First-principles data

crystal	system	method	remark	log10 of the net turnover frequency in s⁻¹ at 150 °C, neglecting competing reactions	log10 of the net turnover frequency in s⁻¹ at 250 °C, neglecting competing reactions	log10 of the net turnover frequency in s⁻¹ at 350 °C, neglecting competing reactions
amorphous SiO<sub>2</sub> with 4.1×10¹⁴ OH/cm²	reaction [CHO2]* + HfCp(NMe2)3 → NMe2* + [CHO2]Hf(C5H5)(NMe2)2 (HfCp(NMe2)3 = (cyclopentadienyl)tris(dimethylamido)hafnium) at a full inhibitor layer of HCOOH (bound by HCOOH + OH* → CHO2* + H2O; 4.1 per nm²), surface cell area 1.45 nm², p = 10 Pa	transition-state theory on ωB97M-V//r²SCAN+rVV10	not checked against measurements; one patch of a glass that a learned potential made; the slab has a lower form; with estimated vibrations	-13.7	-12.2	-11.2